Simulation summary

Q: What does PBEsol give for the band of the bend of CH bonded to two C and Ru (mixed with the C-C stretch of CH bonded to two C and Ru; the 3rd highest in wavenumber of 6 such; 2 modes per cell) at the reacting site after the step O-H* + RuCp2 → O-Ru(C5H5)* + CpH on HfO2(-111) (monoclinic, hydroxylated, terminal OH 2.3/nm², bridging OH 2.3/nm²) (lateral cell size 1.3 nm²) (remark: not checked against measurements; the product may have lower forms; rough, from few k-points)?
A: The in-plane IR intensity per cell (x + y) is 2.9 km/mol.

Q: What does DD-PBE0 on HSE06 geometries give for Si on Al's site next to a vacancy of N in wurtzite AlN [P63mc] (charge -1, spin 1/2, about Cs symmetry, nucleus: N with 1 Si at 1.87 Å and 3 Al at 1.90 to 1.93 Å, 4.13 Å from the atom with the most spin, mean of 2 alike)?
A: The ¹⁴N isotropic hyperfine coupling constant is 8.76 MHz, the axial part b of the ¹⁴N hyperfine interaction (A∥ = a_iso + 2b) is 0.79 MHz, the CQ(¹⁴N) is 1.00 MHz and the N↑ − N↓ in the atom's Voronoi cell is 0.018 electrons.

Task: estimate the HISS result for interstitial H near the interface of amorphous La2O3 on amorphous SiO2 (1.6 Å into the amorphous La2O3 from interface 1, bonded to 1 La + 1 O at charge +1, bonded to 3 La at charge -1, Fermi level at the VBM of amorphous La2O3, against H2 molecules) (remark: one site in one model; the H stays a proton, with its electrons on the stack's own atoms; not checked against measurements).
Answer: formation energy, charge state 0 1.93 eV

Q: What does r2SCAN+rVV10 give for a C atom (bonded to 2 H, C and S) of intact adsorbed BuSH on bare W(110) (coverage 0.88 per nm²) (remark: at best metastable, as a reacted form is lower)?
A: The C-H bond distance is 1.09 Å, the carbon–carbon bond length is 1.51 Å, the C-S bond distance is 1.85 Å and the height along the surface normal, measured from the adsorbate-free slab's topmost heavy atom is 3.3 Å.

Q: What does HSE06 give for B on Si's site next to Mg on Si's site in 4H-SiC [P63mc] (in its lowest form at each charge) (remark: not checked against measurements)?
A: The trace of the relaxation volume tensor for q = -2, EF at the VBM is 1.4 Å3, the charge-state -2 relaxation volume, Fermi level pinned to the conduction band edge is 0.7 Å3, the gradient of formation energy against tensile biaxial strain, (001) plane, charge -2, p-type limit (EF at VBM) is 35 meV/%, the strain derivative of the defect formation energy for uniaxial stress along [100] (tensile strain positive), charge state -2, EF at the VBM, minimum over defect orientations is -1 meV/% and the max. dE_f/dε over orientations (uniaxial stress ∥ [100], tensile ε > 0, q = -2, EF = E_VBM) is 22 meV/%.

Q: What does optB88-vdW//rev-vdW-DF2 give for TiCpCl3 adsorbed on Si/Ti-terminated Ti5Si3(0001) (remark: the same calculation in rev-vdW-DF2 missed its lab check; the program warned about an electronic state)?
A: The E_ads (negative if bound) is -2.60 eV and the energy of formation from Ti(s), CH4(g), HCl(g) and H2(g) is -1.70 eV.

Task: estimate the ωB97M-V/SMD//B3LYP-D4 result for the second transition state in the aqueous oxidation of the Si-Si bond of SiH2(OH)-SiH3 (a cluster model of silicon) by H2O2 with NH3 (3 further explicit waters, etchant at 1 mol/L, its parts already together, multistep oxidation; at this point: Si-O forms, Si-Si breaks, O-O breaks and H transfer).
Answer: Wiberg bond index of the Si–Si bond to the leaving group 0.74, intrinsic atomic orbital (IAO) charge on the Si center 1.01 e and leaving Si atom charge (IAO) 0.26 e

Q: What does r2SCAN molecular dynamics give for one impact of a neutral 50 eV Ar atom on p(2×2)-reconstructed Si(100) (initially bare, buckled dimers) after an uptake of 13.5 F atoms nm⁻² (incident along the normal, on a line that passes 1.99 Å from F 0.9 Å above the top and 1.23 Å from F 0.2 Å below the top, slab at 0 K, depths below the host's highest atom, negative above it) (remark: one trajectory, not a mean)?
A: The projectile depth after 0.8 fs is -3.55 Å, the projectile depth after 5 fs is -2.90 Å, the projectile depth after 9.2 fs is -2.25 Å, the projectile depth after 13.4 fs is -1.60 Å, the projectile depth after 17.8 fs is -0.95 Å and the projectile depth after 21.5 fs is -0.44 Å.